Simulation summary

r²SCAN+rVV10 with HSE06 band edges run on ScVTe2O8 (space group P21/c, monoclinic), vanadium antisite on the tellurium site, Wyckoff site 4e at 0.35, 0.74, 0.28, growth conditions giving the lowest defect formation energy finished: ΔHf (EF = E_VBM + Eg/2) = 1.47 eV
r²SCAN+rVV10 shifted to the HSE06 gap run on K2Te3 (space group Pnma) finished: direct absorption coefficient at 589 nm = 23 per μm
r²SCAN + spin-orbit coupling run on CsCrH3 (space group P63/mmc, hexagonal) finished: magnetic anisotropy constant K = 0.47 MJ/m³, magnetic anisotropy energy (MAE) = 0.27 meV per magnetic atom
r2SCAN run on Sr2Ir2Sn (space group C2/c, monoclinic) finished: size of the Ir NMR quadrupolar coupling CQ = 201 MHz, highest-frequency Ir NQR line = 112 MHz
r²SCAN + spin-orbit coupling run on MnFeCo2Ga4 (space group C2/m, monoclinic) finished: Mn orbital moment for magnetization along the b axis = 0.020 Bohr magnetons, μ_orb of Mn (spins ∥ [−0.02 0 1]) = 0.016 Bohr magnetons, μ_orb of Fe (spins ∥ [−0.02 0 1]) = 0.067 Bohr magnetons, μ_orb of Co (spins ∥ [−0.02 0 1]) = 0.079 Bohr magnetons
r²SCAN+rVV10 run on AuSbTe (space group P21/c, monoclinic) finished: gold electric field gradient (Vzz) = 29.0 ×10²¹ V/m², asymmetry parameter of the electric field gradient at Au = 0.44, size of the Au NMR quadrupolar coupling CQ = 383 MHz, highest-frequency Au NQR line = 198 MHz
r2SCAN run on SrAuZn2Sn (space group I4mm) finished: gold electric field gradient (Vzz) = -3.78 ×10²¹ V/m², asymmetry parameter of the electric field gradient at Au = 0.00
r²SCAN + spin-orbit coupling run on Bi2Sb2Te3Se3 (space group R3m, rhombohedral), mobile electrons (remark: The undoped crystal's own electrons and holes change the coefficient by 10 μV/K or more up to 10¹⁹ per cm³ at 300 K, up to 10¹⁹ at 600 K and up to 10²⁰ at 900 K, and the second set's often at heavier doping and lower temperature too. Those values, of which some even have their sign reversed, hang on the gap, and on giving electrons and holes the same relaxation time. r2SCAN usually makes a gap too narrow. HSE06 gives these bands a gap of 0.06 eV) finished: maximum PF/τ at 300 K = 3.3 ×10¹⁰ W/(m K² s), maximum PF/τ at 600 K = 11 ×10¹⁰ W/(m K² s), maximum PF/τ at 900 K = 22 ×10¹⁰ W/(m K² s)
r²SCAN + spin-orbit coupling run on ScWMoO6 (space group P-31c, trigonal) finished: magnetic anisotropy constant K = -0.31 MJ/m³, magnetic anisotropy energy (MAE) = -0.20 meV per magnetic atom
HSE06 + spin-orbit coupling run on Ba2B10O17 (space group P-1), electrons finished: maximum PF/τ at 600 K = 4.8 ×10¹⁰ W/(m K² s), maximum PF/τ at 900 K = 6.5 ×10¹⁰ W/(m K² s)
HSE06 + spin-orbit coupling run on calcium hydrogen difluoride (space group Fddd, orthorhombic), p-type transport (remark: The holes are so heavy that they may hop rather than move in bands, which the calculation assumes) finished: Seebeck coefficient S at T = 900 K and doping concentration 1e+18 cm⁻³ = 923 μV K⁻¹, Seebeck coefficient S at T = 900 K and doping concentration 1e+19 cm⁻³ = 724 μV K⁻¹, Seebeck coefficient S at T = 900 K and doping concentration 1e+20 cm⁻³ = 526 μV K⁻¹, Seebeck coefficient S at T = 900 K and doping concentration 1e+21 cm⁻³ = 330 μV K⁻¹
r2SCAN run on Cr2CoRu (space group Pmmm, orthorhombic) finished: Dsw = 1470 meV Å², micromagnetic exchange stiffness = 34 pJ/m
r²SCAN + spin-orbit coupling run on MnCo2PtN (space group P4/mmm, tetragonal) finished: orbital contribution to the Mn magnetic moment with spins oriented along the c axis = 0.015 Bohr magnetons, mL(Mn) with spins along the a direction = 0.011 Bohr magnetons, mL(Co) with spins along the a direction = 0.050 Bohr magnetons
r2SCAN run on CaPdAu2 (space group R-3m, rhombohedral), recoil-free γ-ray resonance absorption by gold-197 finished: electric quadrupole splitting at the gold nucleus = -2.84 mm/s, gold electric field gradient (Vzz) = -25.1 ×10²¹ V/m², asymmetry parameter of the electric field gradient at Au = 0.65
r²SCAN + spin-orbit coupling run on SrFeF6 (space group P-1, triclinic) finished: μ_orb of Fe (spins ∥ [−0.49 0.93 1]) = -0.005 Bohr magnetons, μ_orb of Fe (spins ∥ [1 −0.23 0.85]) = 0.004 Bohr magnetons
r2SCAN run on amorphous SiO2–NiSc interface (remark: a learned potential made the glass; the effective work function missed its lab check) finished: rigid work of separation = 2.072 J/m²